DFT results

We ran r2SCAN meta-GGA on the vacancy Frank partial in zinc selenide (F-43m, cubic) (1/3⟨111⟩ partial dislocation, line along ⟨110⟩, fault in the (111) plane, core configuration of lowest energy found, periodic dipoles with 17 Å between cores) (remark: not checked against measurements) and found that its minimum Zn-Se bond length at the Zn core is 2.36 angstrom, its max. Zn-Se bond length, Zn core is 2.70 angstrom, its shortest Zn-Zn bond length at the Zn core is 2.48 angstrom and its d_max(Zn–Zn) at the Zn core is 2.50 angstrom.